First-principles data

PET-OMat-S (machine-learned potential) run on rhombohedral Hg1 Mg2 Te5 Zn2 in R3m, no. 160, (11-20)-oriented surface, 4.5 Å film finished: surface energy = 0.18 J/m2
PBE run on rhombohedral Al1 In1 P1 Sb1 in R3m, no. 160, (11-20)-oriented surface, 4.3 Å film finished: surface energy = 0.28 J/m2
r2SCAN run on orthorhombic N3 Ti2 Zr1 in Immm, no. 71, (001)-oriented surface, 13.8 Å film finished: surface energy = 3.02 J/m2
PW91 run on monoclinic Hf1 Si2 Zr1 in P21/m, no. 11, (010)-oriented surface, 5.7 Å film (remark: doubtful: it includes the strain energy of another functional's geometry) finished: surface energy = 1.83 J/m2
PBE run on tetragonal Cu2 Rh1 in I4/mmm, no. 139, (001)-oriented surface, 16.4 Å film finished: surface energy = 1.53 J/m2
optB86b-vdW run on Pd2GeSi in Pmc21, (010) surface, 18.8 Å film (remark: doubtful: it includes the strain energy of another functional's geometry) finished: surface energy = 1.77 J/m2
MACE-MPA-0 (machine-learned potential) run on tetragonal Al1 N3 Sc2 in I4/mmm, no. 139, (110)-oriented surface, 6.6 Å film finished: surface energy = 0.99 J/m2
LDA run on GaSb in I-4m2, (100) surface, 8.2 Å film (remark: doubtful: it includes the strain energy of another functional's geometry) finished: surface energy = 0.61 J/m2
PBEsol run on AlB2-type CaGa2 in P6/mmm, no. 191, (11-20)-oriented surface, 8.6 Å film (remark: doubtful: it includes the strain energy of another functional's geometry) finished: surface energy = 1.15 J/m2
PBE run on NiAs-type titanium monosulphide, (10-10)-oriented surface, 11.1 Å film (remark: doubtful: it includes the strain energy of another functional's geometry) finished: surface energy = 1.10 J/m2
revPBE run on monoclinic Ge1 Ir1 Pt1 Si1 in P21/m, no. 11, (010)-oriented surface, 3.6 Å film (remark: doubtful: it includes the strain energy of another functional's geometry) finished: surface energy = 1.17 J/m2
PBE+D3(BJ) run on trigonal Al3 As1 P2 in P3m1, no. 156, (11-20)-oriented surface, 7.8 Å film (remark: doubtful: it includes the strain energy of another functional's geometry) finished: surface energy = 1.05 J/m2
PW91 run on rock-salt SrS in Fm-3m, (001) surface, 17.9 Å film (remark: doubtful: it includes the strain energy of another functional's geometry) finished: surface energy = 0.37 J/m2
optB88-vdW run on hexagonal Mo1 Ru1 in P-6m2, no. 187, (11-20)-oriented surface, 4.1 Å film (remark: doubtful: it includes the strain energy of another functional's geometry) finished: surface energy = 2.80 J/m2
r²SCAN+rVV10 run on rhombohedral N2 Ru1 Zr1 in R-3m, no. 166, (11-20)-oriented surface, 9.9 Å film (remark: doubtful: it includes the strain energy of another functional's geometry) finished: surface energy = 3.41 J/m2
PET-OMat-S (machine-learned potential) run on In2Ga3As5 in C2, (100) surface, 13.8 Å film finished: surface energy = 0.69 J/m2